## Ge3Zr2 (Immm, No. 71), treated as non-magnetic
DFT-r2SCAN results
ρ: 7.14 g cm⁻³
atomization energy per atom: 5.27 eV per atom
density of states at the Fermi level: 0.305 per eV per atom

## CaInN21OP12 (P21/m, No. 11)
r²SCAN+rVV10 results
ρ: 3.59 g cm⁻³
decomposition energy (negative if stable): -23 meV atom⁻¹
atomization energy per atom: 4.92 eV per atom

## Cs2AlAsS (Pbam)
HSE06+D3 results
calculated smallest direct gap: 2.38 eV
calculated band gap in the presence of spin-orbit coupling: 2.38 eV
ρ: 4.21 g cm⁻³
decomposition energy (negative if stable): 24 meV atom⁻¹

## Mg2Ni2O9Ta2 (P3c1, No. 158), neutral vacancy on the O sublattice
r²SCAN+U results
M_tot(with vacancy) − M_tot(pristine): 0.00 μB